Task: estimate the transition-state theory on rev-vdW-DF2//r2SCAN+rVV10 result for the reaction H2S(g) → SH* + H* (dissociative adsorption; SH goes to the Ga atom and H to the As atom) at two bonded surface atoms (bare Ga and bare As) on clean GaAs (110) facet (1.35 nm² simulation cell) (remark: r2SCAN+rVV10 missed its lab check on barriers).
Answer: log10 of the rate of crossing the barrier in s⁻¹ (from the gas at 1 Torr, per free site, 400 °C) 0.4, log10 of the rate of crossing the barrier in s⁻¹ (from the gas at 1 Torr, per free site, 550 °C) 0.8, log10 of the rate of crossing the barrier in s⁻¹ (from the gas at 1 Torr, per free site, 700 °C) 1.1, log10 of the rate constant of crossing the barrier in s⁻¹ (from the adsorbed state, 400 °C) 6.1, log10 of the rate constant of crossing the barrier in s⁻¹ (from the adsorbed state, 550 °C) 7.4 and log10 of the rate constant of crossing the barrier in s⁻¹ (from the adsorbed state, 700 °C) 8.3